beta-sodium azide by DFT-r2SCAN → ρ_calc 1.88 g/cm³, decomposition energy (negative if stable) -18 meV/atom, E_coh 3.99 eV/atom [observed: density 1.846 g/cm³ (F5_1, trigonal)]
rubidium indium molybdate (P-3) by DFT-r2SCAN → ρ_calc 3.88 g/cm³, decomposition energy (negative if stable) 7 meV/atom, E_coh 5.23 eV/atom
ZrSnF6 (P2/c) by r2SCAN+rVV10 → ρ_calc 5.01 g/cm³, decomposition energy (negative if stable) -6 meV/atom, E_coh 5.32 eV/atom [observed: ZrSnF6 (phase not stated): density 4.21 g/cm³ (298 K)]
YHgTlPb (Pmmm) by DFT-r2SCAN → ρ_calc 11.15 g/cm³, decomposition energy (negative if stable) 9 meV/atom, E_coh 2.75 eV/atom, electronic density of states at the Fermi level N(E_F) 0.42 per eV per atom